Calculated properties

[TASK] O_i close to the Si(001)–Al2O3 boundary, 1.9 Å into the Si from interface 2, the lower (001) face of Si against Al2O3, bonded to 2 Si at charge 0, bonded to 2 Si at charge -2 (remark: one site in one model; includes a wider rearrangement of the stack; its rebonding leaves an atom further out short of a bond; not converged with the cell's size; its depth differs with its charge; the same calculation in HSE06 missed its lab check): U_eff (q = -1) = 0.16 eV